With r2SCAN+rVV10, we obtain for cubic Bi2Sn3Se3 [Pm-3m] a theoretical density of 7.43 g/cm³, an energy above the lowest-energy combination of other phases of 147 meV per atom, a cohesion energy of 3.16 eV per atom and a total DOS at the Fermi energy of 0.20 per eV per atom.
With r2SCAN+rVV10, we obtain for Ag2ScSbO5 [C2] a volume per atom of 13.5 Å³ per atom.
Calculations on the (010) orthorhombic Zr3RuO surface [Cmcm] with r²SCAN yield a vacuum work function of 3.68 eV.
Calculations on Pd5C3Bi [C2/c] with r²SCAN yield a heat of formation of -0.04 eV per atom.
Calculations on trigonal Ni2Sb2Se5 [P-3m1] with r2SCAN+rVV10 yield a volume per atom of 22.0 Å³ per atom.
Calculations on tetragonal CrFeAl [P4/nmm] (double counting: fixed, kelvin: 600) with PBEsol+DMFT at 600 K with a fixed double counting yield a minimum of the magnetic-ion character at the VBM and at the CBM (DMFT, 0 if gapless or if the gap is set by a wide band) of 0.00 %.
With r²SCAN, we obtain for orthorhombic SrZr3CS5 [Pnma] a volume per atom of 20.8 Å³ per atom.
Calculations on rhombohedral Cs4BaI6 [R-3c] with SCAN yield a heat of formation of -1.82 eV per atom.